Calculated properties

A C atom (bonded to H and 2 C, and to Cu of the surface; one of 2 alike) of intact adsorbed ScCp3 on bare (111)-oriented copper surface (areal coverage of 1.14 per square nanometer) was studied in r2SCAN ΔSCF on r2SCAN+rVV10 geometries (remark: its lab check passed, but had no case like this; partly dissociated, with a bond stretched by over 18%), where its C 1s core-level binding energy (CLBE, Fermi-level reference, aligned to one measured peak) equals 284.23 eV.

The point defect N_O in argutite (GeO₂) (M_tot = 0 μ_B at q = +5, M_tot = 1 μ_B at q = +4, metastable state at q = +5) was studied in r2SCAN (remark: it has rearranged away from the named sites; the same atoms are lower as another defect; an unsure charge correction; one charge would lose its carrier to a band; such values missed their lab check), where its 1D effective phonon energy ħΩ, charge +5, +5/+4 CCD equals 37 meV, its lattice relaxation energy in charge state +4, starting from the relaxed structure of charge state +5 equals 1.59 eV, its S (q = +4, from the q = +5 geometry) equals 35, its 1D effective phonon energy ħΩ, charge +4, +5/+4 CCD equals 40 meV and its emission linewidth at 0 K for electron capture by the +5 charge state equals 0.67 eV.

PF₃⁻ formation from gaseous Cr(CO)₅(PF₃) by electron-induced ion-pair dissociation, leaving Cr(CO)₅⁺ was studied in r2SCAN-D4//ωB97X-D3(BJ) (remark: not checked against measurements; the double hybrid and the other functionals disagree; a ground state's spin is unsure), where its thermochemical threshold Eth(0 K) equals 10.34 eV.

Within r2SCAN with semicore states, an O atom (bonded to 3 In and 1 Zn at 2.08 to 2.15 Å) in amorphous In-Zn mixed oxide with a molar In-to-Zn ratio of 2:1 (quenched sample no. 4, free of defects) (remark: such values missed their lab check; a learned potential made the glass) is found to have a NQCC C_Q for ¹⁷O of 2.60 MHz.

Within PBEsol, a freestanding 1 nm (111) film of cubic Ni in Fm3̄m, no. 225 (thickness of 5 atomic planes) is found to have a relaxed interlayer spacing d_1,2 (layers numbered from the top) of 1.974 Å, a relaxed interlayer spacing d_2,3 (layers numbered from the top) of 1.999 Å and a relaxed interlayer spacing d_3,4 (layers numbered from the top) of 1.999 Å.

The band of the rock of SiH2 bonded to C and Si (mixed with the motion of the slab's own bonds; one mode per cell) at the reacting site after the step SiH3CH3(g) → SiH2CH3* + H* (at the two atoms of one dimer (bare Si and bare Si)) on bare silicon (001) surface with a 2×1 reconstruction (lateral cell size 2.4 nm²) was studied in PBEsol (remark: not checked against measurements; the product may have lower forms), where its per-cell infrared absorption intensity for light polarized normal to the surface equals 0.1 km/mol.

The band of the Si-C stretch of CH3 bonded to Si (mixed with the rock of CH3 bonded to Si; 2 modes per cell) at the reacting site after the step O-H* + O-SiMe2(NMe2)* → (O)2SiMe2* + HNMe2 (earlier: SiMe2(NMe2)2 binds at O-H and loses NMe2 as HNMe2) on amorphous InGaZnO₄ with 6.9 OH/nm² (lateral cell size 1.2 nm²) was studied in r2SCAN+rVV10 (remark: one small patch, and a learned potential made the glass; the product may have lower forms), where its d_avg of the bonds involved in the stretching mode equals 1.869 Å, its interatomic force constant along the bond axis, from the Cartesian Hessian equals 14.4 eV/Å² and its proportion of the band due to the named motion equals 62 %.

Within r2SCAN ΔSCF on r2SCAN+rVV10 geometries, a C atom (bonded to 2 O and C) of intact adsorbed acetic acid on bare In0.5Ga0.5As(110) (coverage 0.69 per nm²) (remark: its lab check passed, but had no case like this; the alloy is an ordered stand-in; less sure, as electrons probably drifted into a level that the hole pulls down) is found to have a C 1s BE (vs. E_vac of the adsorbate-free surface, one-point calibration to experiment) of 293.50 eV.

A C atom (in C8H26N4Zr; bonded to 3 H and N; one of 8 alike) of reacted Zr(NMe2)4 (turned into C8H26N4Zr (with H2 from the slab, on O)) on amorphous SiO₂ with 4.1 OH groups/nm² (areal coverage of 0.69 per square nanometer) was studied in r2SCAN ΔSCF on r2SCAN+rVV10 geometries (remark: not checked against measurements; one small patch, and a learned potential made the glass; the surface is metastable, as it has a lower form; other products may be lower), where its ΔEB C 1s relative to Zr(NMe2)4 in the gas phase, C with 3 H and N neighbours, averaged over 8 atoms equals 0.49 eV, its initial-state part of the C 1s shift (relative to C bonded to 3 H and N in gaseous Zr(NMe2)4, a mean over 8 such atoms) equals 1.07 eV and its relaxation (final-state) contribution to the C 1s core-level shift relative to C bonded to 3 H and N in gaseous Zr[N(CH3)2]4, mean over 8 such atoms equals -0.58 eV.

SiHI2 adsorbed on Si-terminated PtSi(011) (axes b < a < c) precovered with 3.8 CH3 per nm² (simulation cell of 1.58 nm² in the surface plane) was studied in r2SCAN+rVV10//rev-vdW-DF2 (remark: the same calculation in rev-vdW-DF2 missed its lab check on clean surfaces), where its formation energy (gas-phase references: HI, SiH₄, H₂) equals -2.87 eV and its change in adsorbate binding energy from the clean surface (positive = weakened, negative = strengthened) equals -0.01 eV.

Within HSE06 ΔSCF on r2SCAN+rVV10 geometries, an N atom (bonded to 2 H and N, and to Hf of the surface; donating an H bond to F; one of 2 alike) of intact adsorbed N2H4 on F-terminated m-HfO₂(1̄11) (18.3 F nm⁻²) (areal coverage of 0.76 per square nanometer) (remark: not checked against measurements; the surface is metastable, as it has a lower form; a bond of the surface opens) is found to have a N 1s core-level shift (CLS) from the line of N with bonds to 2 H and to N in gas-phase N₂H₄ of 1.94 eV.

Within DD-PBE0 on HSE06 geometries, a vanadium-on-Si substitution adjacent to a Si-on-C antisite defect in 4H-SiC (4H polytype, charge -1, spin 1, on the quasi-cubic site of C and the quasi-cubic site of Si, about C3v symmetry, nucleus: Si with 3 C at 1.88 to 1.89 Å and 1 Si at 2.17 Å, 3.78 Å from the atom with the most spin, mean of 3 alike) (remark: the isotropic part lacks core polarization) is found to have an isotropic ²⁹Si hyperfine parameter A_iso of -12.3 MHz and a ²⁹Si anisotropic hyperfine parameter b (with A∥ = a + 2b) of -0.88 MHz.

Within LAK on r2SCAN geometries, an O atom (bonded to 4 In; 2.85 Å from the defect) at an O vacancy holding one H (charge +1; as H on metal; the missing O was bonded to 4 In; nearest metals In at 2.0 Å, In at 2.4 Å, In at 2.5 Å, In at 2.6 Å and In at 3.4 Å) in amorphous In₂O₃ (a-In₂O₃) (remark: such values missed their lab check; a learned potential made the glass) is found to have a NQCC C_Q for ¹⁷O of -1.47 MHz.

Within G0W0@ωB97X-D3(BJ)//ωB97X-D3(BJ), gaseous SeH(tBu) (name: (tert-butyl)hydridoselenium) (remark: not checked against measurements) is found to have a binding energy of the occupied level numbered 10 from the HOMO, degenerate sets counted once of 22.2 eV, a binding energy of the occupied level numbered 11 from the HOMO, degenerate sets counted once of 22.3 eV, a binding energy of the occupied level numbered 12 from the HOMO, degenerate sets counted once of 22.6 eV and a binding energy of the occupied level numbered 13 from the HOMO, degenerate sets counted once of 25.9 eV.

Within r2SCAN on HSE06 geometries, N on O's site next to N on O's site in HfZrO4 in Pc (polar orthorhombic phase, Hf and Zr in alternate (001) planes, charge +3, spin 1/2, on the O site with 2 Hf and 1 Zr at a mean 2.11 Å and the O site with 2 Hf and 2 Zr at a mean 2.19 Å, about C1 symmetry, nucleus: Zr with 5 O at 1.97 to 2.20 Å and 2 N at 2.26 to 2.42 Å, 2.42 Å from the atom with the most spin) is found to have a CQ(⁹¹Zr) of -56.6 MHz and a Voronoi atomic spin population ρ of 0.062 electrons.

the surface reaction Ni(CH₂CHCH₂)₂(ads) → Ni(CH₂CHCH₂)(CH₂CHCH)(ads) + H(ads) on Ni/Si-terminated NiSi(111) initially covered with 5.2 Cl adatoms per nm² (simulation cell of 1.16 nm² in the surface plane) was studied in rev-vdW-DF2 (remark: this method missed its lab check on clean surfaces' barriers; the layer rearranges into a higher form than its reference, and a lower one may exist; the barrier may be too high, as the path starts above the reactants' lowest state; the search may have missed a lower arrangement of the layer), where its activation barrier relative to the adsorbed reactant equals 1.22 eV.

Within r2SCAN, the point defect Pb_Mg in Mg1 O1 (net charge +2 e) (remark: such values missed their lab check, which had only other elements; the frozen core may make Mg's shifts 10 to 20% too large) is found to have a Mg 2p binding-energy shift from the defect-free crystal in the initial-state approximation (average of 9 atoms 3.1 Å from the defect center) of 0.92 eV.

Within HSE06 ΔSCF on r2SCAN geometries, an O atom (neighbours Zn at 1.92 Å (which has 3 O), Zn at 1.99 Å (3 O), Zn at 2.01 Å (4 O), Zn at 2.09 Å (4 O); 2.86 Å from the defect) at an O vacancy holding one H (charge -1; as H on metal; the missing O was bonded to 1 Ga and 2 Zn; nearest metals Ga at 1.8 Å, Zn at 1.9 Å, Zn at 2.5 Å, Ga at 2.9 Å and Zn at 3.4 Å) in non-crystalline In–Ga–Zn oxide with [In]:[Ga]:[Zn] = 1:3:6 (remark: not checked against measurements; a learned potential made the glass; it may ionize in a larger cell; metals trap two of the electrons, and in HSE06 such forms are almost never as stable as charge +1; without the cell's charged background, about 0.2 eV higher per unit of positive charge) is found to have an O 1s BE shift vs. mean O BE of the defect-free film of -0.05 eV.

A neutral C atom on P's site in clean InP(111)A-2×2 (1.80 nm² cell) was studied in RPBE//r2SCAN+rVV10 (remark: r2SCAN+rVV10 missed its lab check; a carrier lies partly on the slab's underside; its electronic state is in doubt), where its ΔE_seg from atomic layer 6 to a fourfold site of atomic layer 2 (top layer = 1), negative if favourable equals 0.02 eV.

gaseous RuBr(CO)3 (name: bromotricarbonylruthenium) was studied in binary-encounter-Bethe (BEB) theory on G0W0 levels//ωB97X-D3(BJ) (remark: not checked against measurements), where its maximum total electron-impact ionization cross section equals 19.0 Å² and its peak position of the electron-impact ionization cross section equals 79 eV.

The point defect Ta_Ga in Ga1 N1 (charge state +1, total spin 1/2, point group approx. Cs) was studied in PBEsol on HSE06 geometries, where its net unpaired spin on all gallium atoms combined equals 0.20 electrons, its net unpaired spin on all nitrogen atoms combined equals 0.31 electrons and its net unpaired spin on all tantalum atoms combined equals 0.48 electrons.

An O atom (bonded to 2 In and 2 Zn; 2.71 Å from the defect) at an O vacancy holding one H (charge +1; as H on metal; the missing O was bonded to 1 In and 3 Zn; nearest metals In at 1.8 Å, Zn at 2.1 Å, Zn at 2.2 Å, Zn at 2.2 Å and In at 3.3 Å) in amorphous In-Zn mixed oxide with a molar In-to-Zn ratio of 1:3 was studied in LAK on r2SCAN geometries (remark: such values missed their lab check; a learned potential made the glass), where its NQCC C_Q for ¹⁷O equals -2.10 MHz.

the reaction CO2* → CO* + O* on Ir(211) precovered with 9.1 O per nm² (1.09 nm² cell) was studied in rev-vdW-DF2 (remark: this method missed its lab check on clean surfaces' barriers; the layer has a lower arrangement that the search missed; the layer rearranges into a higher form than its reference, and a lower one may exist; the search may have missed a lower arrangement of the layer; it binds differently on the clean surface), where its coverage-induced shift of the transition-state energy from its clean-surface value, both relative to the gas phase equals 1.21 eV.

Pt on Zr's site in amorphous Ni50Zr50 (mean over sites) was studied in PBEsol on r2SCAN geometries (remark: not checked against measurements; a learned potential made the glass; only 2 sites gave a value), where its site-substitution energy against elemental bulk Pt and Zr equals -1.17 eV.